{"formula": "β-Si3N4", "case": "P–P defect pair (P_{Si}–P_{Si}), charge -2, C1 symmetry, local vibrational mode: the 2nd highest of 4 found about its light atoms, mostly of atoms other than the defect's P, in a phonon gap", "xc": "HSE06 at r2SCAN's lattice", "remark": "its lab check passed, but had no case like this; further local modes may be missing", "harmonic vibrational frequency [cm⁻¹]": 827}
{"formula": "the gas-phase dissociative electron attachment e⁻ + Zr(NH2)2(NMe2)2 → Zr(NH2)(NMe2)2⁻ + NH2", "xc": "r2SCAN-D4//ωB97X-D3(BJ)", "remark": "not checked against measurements", "thermochemical threshold at 0 K [eV]": 4.01}
{"formula": "isolated C⁰–Ti⁰ atom pair", "case": "lowest-energy state found, classical scattering from the repulsive branch, as a function of c.m. collision energy", "xc": "scalar-relativistic r2SCAN", "remark": "not checked against measurements", "cross section for momentum transfer at an energy of 100 eV [Å²]": 1.88, "cross section for momentum transfer at an energy of 300 eV [Å²]": 1.09, "cross section for momentum transfer at an energy of 1000 eV [Å²]": 0.474, "cross section for momentum transfer at an energy of 3000 eV [Å²]": 0.188}
{"formula": "B-Ta2O5", "sg": "C2/c", "case": "Pd interstitial (Pd_{i})", "xc": "DD-RSH-CAM", "remark": "a further charge may be stable; a lower state may be missing; this method missed its lab check", "q_max (stable charge states) [e]": 4, "minimum stable charge q_min [e]": 0.00}
{"formula": "parallel vdW bilayer with the lower MoS2 layer on AbA sites and the upper WS2 layer on CaC sites", "case": "sites lettered from the bottom, anions in capitals, strained to a common lattice, in an applied vertical field D/ε0, positive upward, atoms held fixed, steps are vacuum above minus below, without the applied field's own drop", "xc": "LDA", "remark": "not checked against measurements", "electrostatic potential step at D/ε0 = 2 V/nm [mV]": 2193.7}
{"formula": "cyclo[CH2CH2CH2CHCHCH] adsorbed on Rh(111)", "xc": "RPBE//rev-vdW-DF2", "remark": "the same calculation in rev-vdW-DF2 missed its lab check", "formation energy ΔEf with respect to gaseous CH4 and H2 [eV]": 6.22}
{"formula": "bare wurtzite ZnO(10-10)", "case": "ordered monolayer of the phosphonic acid C8H19O3P (R-PO(OH)2 → RPO3H* + H*, R = octyl, H* on a surface anion), molecules packed at 2.39 per nm², 2 to a cell", "xc": "rev-vdW-DF2", "remark": "this kind of calculation missed its lab check; such tilts were far too large; protons moved, so the layer isn't quite the equation's product", "mean polar angle of the tail axes w.r.t. the surface normal [deg]": 63}
{"formula": "aqueous Si(OH)3-OSiH3 + F⁻ reaction (Si–O cleavage, SiO2 cluster model)", "case": "plus 3 explicit H2O, etchant conc. 1 M, proceeding associatively", "xc": "DLPNO-CCSD(T)/CBS//B3LYP-D4 plus ωB97M-V/SMD solvation", "remark": "this method missed its lab check; the change with temperature is unreliable", "log10(k_Eyring/s⁻¹) per bond at 80 °C with 1 mol/L etchant": 2.2}
{"formula": "α-cristobalite SiO2(101) slab bearing 4.9 single silanols (≡Si-OH) per square nanometer of surface", "case": "gain peak (mostly the O-H stretch of weakly hydrogen-bonded OH bonded to Si; the lower in wavenumber of 2 such) in the infrared difference spectrum (after less before, reacting groups only, field normal to the surface, 20 cm-1 line width) of the step Hf-O-H* + HfCl4 → Hf-O-HfCl3* + HCl (earlier: HfCl4 binds at O-H and loses Cl as HCl, then H2O replaces the grafted group's Cl with OH, releasing HCl (three times)), supercell cross-section 1.6 nm²", "xc": "r2SCAN+rVV10", "remark": "not checked against measurements; the product may have lower forms", "gain in integrated IR intensity per cell, taken as that of one line of matching height [km/mol]": 160}
{"formula": "the gas-phase ligand exchange SiCl(CH3)3 + SiH3N(CH3)2 → SiCl(CH3)2(N(CH3)2) + SiH3CH3", "xc": "PW6B95-D3(BJ)//ωB97X-D3(BJ)", "remark": "not checked against measurements", "ΔH‡ (298 K, singlet path, vs. separated reactants) [kJ/mol]": 166.3}
{"formula": "AlHCl(a) → AlH(a) + Cl(a) on the W(110) facet", "xc": "r2SCAN+rVV10//rev-vdW-DF2", "remark": "the same calculation in rev-vdW-DF2 missed its lab check", "transition-state energy relative to the adsorbed reactant [eV]": 0.60}
{"formula": "monoclinic HfO2", "case": "Ti at the Hf position (Ti_{Hf}), charge -1, spin 1/2, about C1 symmetry, nucleus: O with 1 Ti at 2.03 Å and 2 Hf at 2.03 to 2.09 Å, 2.03 Å from the atom with the most spin", "xc": "PBEsol on HSE06 geometries", "¹⁷O A_iso [MHz]": 4.96, "A_dip(¹⁷O) (A∥ = A_iso + 2A_dip) [MHz]": -1.86, "oxygen-17 quadrupole coupling constant (QCC) [MHz]": -1.08, "atomic spin population (Voronoi partitioning) [electrons]": 0.015}
{"formula": "single Cu adatom on 1 ML pseudomorphic Nb/Mo(110)", "xc": "r2SCAN+rVV10", "remark": "the added element's arrangement is assumed", "d_min(adatom–Nb) at the saddle point of the lowest-energy hopping path [Å]": 2.54, "zTS − z_top(clean) for the lowest-barrier hop [Å]": 2.09, "net Bader charge at the saddle point of the lowest-energy hopping path [e]": -0.41, "magnitude of the adatom's Hirshfeld magnetic moment (spin only) at the easiest hop's transition state [Bohr magnetons]": 0.00}
{"formula": "gaseous IrFCl", "case": "name: chlorofluoroiridium", "xc": "ωB97M-V//ωB97X-D3(BJ)", "Ir(5d) character of the hole left by vertical ionisation [%]": 48, "Ir(6s) character of the hole left by vertical ionisation [%]": 46, "RMS radius of the orbital vacated by vertical ionization [Å]": 1.4}
{"formula": "gas-phase reaction [GaH2(SMe)]2 → 2 GaH2(SMe)", "xc": "CCSD(T)//PBE0-D3(BJ)", "remark": "not checked against measurements", "dissociation enthalpy ΔH at 298 K [kJ/mol]": 146.4}
{"formula": "dissociation of adsorbed Ta(CH3)Cl2 into adsorbed TaCl2 and CH3 on the Si-terminated TaSi2(10-12) surface", "xc": "rev-vdW-DF2", "remark": "this method puts whole depositions too far uphill; the surface itself rearranges", "ΔE of reaction with adsorbates at infinite separation [eV]": -0.35}
{"formula": "bare Ir(111) slab", "case": "Ti atom (in Cl2Ti; bonded to 2 Cl, and to 4 Ir of the surface) of the adsorbed product of the step TiCl3* → TiCl2* + Cl* (earlier: TiCl4 dissociates at its bond to Cl), coverage 0.98 × 10¹⁴ cm⁻²", "xc": "RPBE ΔSCF on r2SCAN+rVV10 geometries", "remark": "not checked against measurements; the product may have lower forms; less sure for a transition metal in a compound", "Ti 2p3/2 binding energy shift relative to Ti bonded to 4 Cl in gas-phase TiCl4, with the work function of the adsorbate-free surface added [eV]": -4.56}
{"formula": "Cu", "sg": "Fm-3m", "case": "unsupported nanowire of diameter 0.99 nm with its axis along [111], made, 42 atoms per unit cell", "xc": "PBEsol on rescaled r2SCAN geometries", "density of states at the Fermi level [states/(eV atom)]": 0.256}
{"formula": "GaF3(01-12) surface at its five-coordinated site", "case": "reaction Ga* + 3 F* + 2 Ga(NMe2)3(g) → Ga vacancy + 3 GaF(NMe2)2(g) at a top Ga atom (originally bonded to 5 F), 2.01 nm^2 surface supercell", "xc": "rev-vdW-DF2//r2SCAN+rVV10", "remark": "r2SCAN+rVV10 missed its lab check on which materials etch", "overall reaction energy per removed atom [eV]": 3.03}
{"formula": "Sn-alloyed SrTiO3 perovskite with 3 Sn on the Ti sublattice per 8 formula units", "case": "SG P1, 1 SQS cell, unstressed", "xc": "r2SCAN+rVV10", "remark": "not checked against measurements", "CN_eff(Sn)": 6, "greatest distance of any Sn atom from its ideal site [Å]": 0.02, "mean distance between titanium and its coordinating neighbours [Å]": 1.955, "minimum bond length around Ti [Å]": 1.884, "CN_eff(Ti)": 5.8, "greatest distance of any Ti atom from its ideal site [Å]": 0.09}
{"formula": "reaction Ir(C2H4)2(Cp)* → Ir(cyclo[CCHCHCHCH])(C2H4)2* + H* on Si-terminated IrSi(011) (axes b < a < c)", "xc": "rev-vdW-DF2", "remark": "this method puts whole depositions too far uphill; an adsorbed state has a lower form, perhaps behind a barrier", "ΔE of reaction with adsorbates at infinite separation [eV]": -1.45}
{"formula": "alpha-Al2O3", "case": "Fe interstitial (Fe_{i}), charge +3, spin 1/2, about Ci symmetry, nucleus: O with 1 Fe at 1.89 Å and 4 Al at 1.90 to 2.14 Å, 1.89 Å from the atom with the most spin, mean of 2 alike", "xc": "PBEsol on HSE06 geometries", "¹⁷O A_iso [MHz]": -1.39, "A_dip(¹⁷O) (A∥ = A_iso + 2A_dip) [MHz]": -2.67, "atomic spin population (Voronoi partitioning) [electrons]": 0.002}
{"formula": "borosilicate glass with four B to 15 Si (modelled as Si30B8O72)", "case": "reaction B-O + NH3 → B-NH2 + H-O of one molecule with one B-O bond, at one 1.36 Å bond picked as typical, with the attacked B bonded to 3 O, and the leaving O to 1 B and 1 Si at an angle of 145° to the bond, with the molecule beside it, before it reacts", "xc": "r2SCAN+rVV10", "remark": "the glass is a bond-switching model; other bonds change too", "distance between the attacked B and the leaving O [Å]": 1.37, "distance of the molecule's nitrogen atom from the attacked boron atom [Å]": 3.98, "internuclear distance r from the transferred H to the N of the attacking molecule [Å]": 1.02, "distance between the leaving-group oxygen and the transferring hydrogen [Å]": 3.78}
{"formula": "Ru substituting for one Mo atom at a depth of 4.1 Å in Si-terminated Mo3Si(110)", "xc": "BEEF-vdW on rescaled rev-vdW-DF2 geometries", "remark": "the same calculation in rev-vdW-DF2 missed its lab check on pure metals", "formation energy of substitutional Ru on the Mo site (referenced to the elemental solids) [eV]": 0.43}